MgZnO2 (Pmc21) with Nb on 12.5% of the Mg sites (2.6×10²¹ cm⁻³) (ordered alloy, periodic array of neutral dopants, at the undoped r2SCAN lattice) was studied in r²SCAN (remark: the same calculation in HSE06 missed its lab check), where its Δm*_opt/m*_opt due to SOC (rigid-band undoped host, same electron count) equals 0.0 %.
Within r2SCAN+rVV10, an unsupported (001) nanosheet comprising 6 cationic layers of orthorhombic Pca21-ZrO2 (polar axis c, with 2 × (O added as a peroxide) on each face per 27 Å² cell, faces named by its polarization as cut) (remark: not checked against measurements; the film left that phase as it relaxed, and what it became depends on the search; rough, as the bare film leaves this phase) is found to have an E_ads per O bound as peroxide (vs. bare film + O2, negative if favorable) of 0.225 eV.
Within r2SCAN+rVV10//rev-vdW-DF2, OH adsorbed on Mo(321) with an Br precoverage of 7.2 nm⁻² (1.11 nm² cell) (remark: the same calculation in rev-vdW-DF2 missed its lab check on clean surfaces) is found to have a formation energy referenced to gas-phase H2O and H2 of -1.38 eV and an adsorption energy difference from the bare surface (positive if weaker) of 0.61 eV.
Pt (space group Fm-3m) (in tension along [111], other stresses relaxed) was studied in r²SCAN (remark: a lower, probably false magnetic state was set aside; past the first instability in r2SCAN), where its interatomic distance for the most elongated Pt–Pt neighbor pair under 5% tensile strain equals 2.864 Å, its interatomic distance for the most elongated Pt–Pt neighbor pair under 7.5% tensile strain equals 2.906 Å, its interatomic distance for the most elongated Pt–Pt neighbor pair under 10% tensile strain equals 2.950 Å, its interatomic distance for the most elongated Pt–Pt neighbor pair under 12.5% tensile strain equals 2.995 Å, its interatomic distance for the most elongated Pt–Pt neighbor pair under 15% tensile strain equals 3.041 Å and its interatomic distance for the most elongated Pt–Pt neighbor pair under 17.5% tensile strain equals 3.087 Å.
A copper dopant on an aluminum site (CuAl) in cubic ordered In0.25Al0.75As (space group P-43m, No. 215) (an ordered alloy) was studied in DD-RSH-CAM (remark: this method missed its lab check on levels), where its zero-phonon transition energy for electron capture by the q = -1 defect equals 0.84 eV, its relaxation energy for electron capture in charge state -1 equals 0.14 eV, its ⟨ħω⟩ (e⁻ capture, initial q = -1) equals 26 meV, its lower-bound estimate of the Huang–Rhys parameter S for electron trapping in charge state -1 equals 5.3, its classical electron capture barrier for charge state -1 equals 0.86 eV and its luminescence band maximum for radiative capture of an electron by the defect with charge -1 equals 0.70 eV.
Within r2SCAN on r2SCAN+rVV10 geometries, a surface Al atom (bonded to 3 N, and to C of the adsorbate; level with the adsorbate-free surface's top heavy atom) beside intact adsorbed hexafluorobutadiene on bare AlN(10-10) (coverage 1.08 per nm²) (remark: at best metastable, as a reacted form is lower) is found to have a Bader atomic charge q(Al) in the electronic ground state of 2.37 e and a Bader charge on Al in the core-hole state, including the charge of the hole of 2.52 e.
Within PBEsol, W diffusion along the [1-210] symmetric tilt boundary with a (10-11) boundary plane in hcp Ru (remark: the same calculation in r2SCAN missed its lab check) is found to have a segregation energy referenced to the solute's lowest-energy site in bulk Ru (negative values favor segregation) of -0.24 eV.
oxygen vacancy in amorphous Sn–Zn–O (Sn:Zn = 1:2) (mean over sites, Fermi level at the conduction band minimum, against ½O2) was studied in DD-PBE0 (remark: a learned potential made the glass; not checked against measurements; some of its traps are shallow in r2SCAN, and may ionise in a larger cell), where its formation energy of the defect in the 0 charge state equals 3.23 eV.
Within r2SCAN ΔSCF on r2SCAN+rVV10 geometries, a surface Hf atom (bonded to 4 F and 4 O; 2.2 Å below the adsorbate-free surface's top heavy atom) beside intact adsorbed MoF6 on F-terminated m-HfO2(-111) (18.3 F nm⁻²) (coverage 0.76 per nm²) (remark: its lab check passed, but had no case like this; the surface is metastable, as it has a lower form; a bond of the surface opens; less sure for a transition metal in a compound) is found to have a hafnium 4f7/2 core-electron binding energy shift (ΔCEBE) from the same level in the substrate of 1.02 eV, a ΔBE_initial(Hf 4f7/2) vs. substrate peak of 0.68 eV and a screening component of the substrate-referenced hafnium 4f7/2 binding-energy shift of 0.34 eV.
Within LAK with a full core hole on r2SCAN geometries, an O atom (neighbours Ga at 1.85 Å (which has 4 O), Ga at 1.87 Å (4 O), Ga at 1.97 Å (5 O)) (the lower in binding energy of 2 such) in amorphous Ga-Zn-O with Ga:Zn = 2:1 (defect-free, quenched sample 3, 1 eV broadening, energy scale calibrated to ZnO's measured peak) (remark: such values missed their lab check; a learned potential made the glass) is found to have an oxygen K-edge XAS onset (0.25 Mb cross-section threshold) of 532.90 eV, an absorption-weighted mean photon energy ⟨E⟩ at the O K edge from 528 to 548 eV of 538.83 eV, an O K-edge XANES peak energy (peak 1 of 2) of 534.9 eV and an energy of the 2nd of 2 peaks in the O K-edge XANES of 536.9 eV.
Within r2SCAN+rVV10 + harmonic transition-state theory on rescaled rev-vdW-DF2 geometries and vibrations, F diffusion into the Si-terminated IrSi(011) surface (axes b < a < c, 1.3 F atoms/nm², from its most stable site on the surface to that up to 2.15 Å deep) (remark: not checked against measurements; the saddle leads to a state with a displaced host atom) is found to have a log₁₀(k/s⁻¹) at 200 °C of -51.1, a log₁₀(k/s⁻¹) at 300 °C of -40.0 and a log₁₀(k/s⁻¹) at 400 °C of -32.2.
a zero-bias MIM junction of FE HfO2(111) (Pca2_1) with Ru(0001) on both sides (8 cation planes thick, hcp Ru strained to fit the film, abrupt single-domain model, polarization counted from cubic fluorite) was studied in LDA on r2SCAN+rVV10 geometries (remark: the same calculation in r2SCAN+rVV10 missed its lab check; includes any change in the interface's bonding), where its n-type SBH difference between polarization states (away from minus toward the electrode) equals -0.21 eV.
Within binary-encounter-Bethe (BEB) theory on G0W0 levels//ωB97X-D3(BJ), gaseous CFClI2 (name: chlorofluorodiiodomethane) (remark: not checked against measurements) is found to have a σ_ion (total, electron impact, 70 eV) of 16.4 Å², a σ_ion (total, electron impact, 100 eV) of 15.5 Å², a σ_ion (total, electron impact, 200 eV) of 11.9 Å², a σ_ion (total, electron impact, 500 eV) of 6.79 Å² and a σ_ion (total, electron impact, 1000 eV) of 4.08 Å².
An yttrium dopant on a germanium site (YGe) in argutite (germanium(IV) oxide) (charge 0, spin 1/2, about Cs symmetry, nucleus: O with 3 Ge at 1.88 to 1.93 Å, 2.58 Å from the atom with the most spin, mean of 2 alike) was studied in DD-PBE0 on HSE06 geometries, where its ¹⁷O isotropic hyperfine coupling constant equals -7.21 MHz, its anisotropic ¹⁷O hyperfine coupling constant b (A∥ = a + 2b) equals -7.79 MHz, its quadrupolar coupling constant χ of oxygen-17 equals 7.60 MHz and its local spin population from Voronoi analysis equals 0.041 electrons.
Within r2SCAN on HSE06 geometries, a titanium dopant on a magnesium site adjacent to an oxygen vacancy defect (TiMg–VO) in cubic magnesium monoxide (space group Fm-3m, No. 225) (charge -1, spin 3/2, about C4v symmetry, nucleus: O with 5 Mg at 2.01 to 2.12 Å and 1 Ti at 2.24 Å, 2.24 Å from the atom with the most spin, mean of 4 alike) (remark: in a test radical the isotropic part was over 25% off the all-electron value) is found to have a ¹⁷O isotropic hyperfine coupling constant of -5.02 MHz and an anisotropic ¹⁷O hyperfine coupling constant b (A∥ = a + 2b) of 1.25 MHz.
Within r²SCAN, interstitial I in OsAl (space group Pm-3m) (most stable site, I takes a site of Al and pushes that atom out, I next to 8 Os and 7 Al, host Al displaced off the lattice sites) is found to have a QTAIM atomic charge q(I) of 0.25 e and an I Bader volume of 15.4 Å^3.